Calculated properties

Within TM, zinc-blende CoN is found to have a V/N of 9.4 Å³ per atom.
Within HSE06, WV$_3$Ti$_2$ (space group R-3m, #166) is found to have a V/N of 15.1 Å³ per atom.
Li3PSSe3 (space group Cm) was studied in EV93, where its direction-averaged hole mass m$_h$ (harmonic mean) equals 1.258 m_e.
C incorporated on the N sublattice (CN) (site 6 of 8) in AlGa$_7$N$_8$ (space group P3m1, #156) (12.5% C substitution) was studied in DD-RSH-CAM, where its calculated highest occupied to lowest unoccupied eigenvalue gap equals 0.000 eV.
A neutral Hf vacancy (VHf) in HfY$_2$O$_5$ (space group C2/c, #15) (32 atoms/cell) was studied in PBEsol (remark: doubtful: the cell, or its vacuum, may be too small for this result), where its net magnetic moment of the simulation cell (spin only) equals 2 μ_B and its maximum atom-resolved spin moment equals 0.338 μ_B.
Within LC-ωPBE+SOC, Hg incorporated on the Zn sublattice (HgZn) in HZnOF (space group Pnma, #62) (substituted fraction x = 1/8) is found to have a calculated max. energy gap near E$_F$ of 9.380 eV and a calculated highest occupied to lowest unoccupied eigenvalue gap of 9.380 eV. Measurements on undoped HZnOF (Pna21) find an optical gap of 3.25 eV (298 K, indirect transition assumed in Tauc analysis, UV-Vis Tauc plot).
TiSe (space group P-6m2, #187) was studied in HSE06, where its N(E) within ~0.2 eV of E$_F$ equals 0.124 states/eV per atom.
A neutral Mo-on-Hf antisite in HfTiMoSi6 (space group P2) (36-atom cell) was studied in HSE12s, where its N(E) within ~0.4 eV of E$_F$ equals 0.235 states/eV per atom.
A neutral Ru vacancy (VRu) in Ru$_2$W$_2$NbTa$_3$ (space group Pmm2, #25) (32-site supercell, all Δμ = 0 relative to the elemental phases) was studied in HSE06 (remark: doubtful: it includes the strain energy of another functional's geometry), where its E$_f$ equals 3.26 eV.
Al$_2$LaSrO$_6$ (space group P4/mmm, #123) was studied in SevenNet-l3i5 (machine-learned potential), where its V/N equals 11.2 Å³ per atom.
Tl incorporated on the In sublattice (TlIn) in InBiO$_3$ (space group Pnma, #62) (12.5% Tl substitution) was studied in HSE06, where its lattice parameter along the a axis equals 6.062 Å, its cell parameter along the b axis equals 8.124 Å, its lattice constant c equals 5.603 Å, its average bond length at the dopant site (6 nearest neighbors) equals 2.261 Å and its ΔV$_{atom}$/V$_{atom}$ equals 0.933 %.
Within r2SCAN, Ni incorporated on the Al sublattice (NiAl) in AlPt$_3$ (space group I4/mcm, #140) (substituted fraction x = 1/8) (remark: doubtful: the cell's symmetry or starting geometry may have kept it from a lower structure) is found to have a N(E) within ~0.4 eV of E$_F$ of 0.772 states/eV per atom.
Within r²SCAN+rVV10, the IrScO$_4$(001) surface (space group P2$_1$/c, #14) (3.5 Å slab) is found to have a γ$_{surf}$ of 1.35 J m⁻².
The (100) surface of CuNb2O6 (space group P-1) (14.6 Å film) was studied in HSE06 (remark: not the ground state), where its γ$_{surf}$ equals 0.74 J m⁻².
the Ir$_2$Ti$_2$Mg(100) surface (space group P4/mbm, #127) (11.1 Å slab) was studied in BEEF-vdW, where its vacuum work function equals 4.12 eV.
Within r2SCAN, the MnBa$_2$B$_2$O$_6$(010) surface (space group C2/m, #12) (8.0 Å slab) (remark: not the ground state) is found to have a γ$_{surf}$ of 0.96 J m⁻².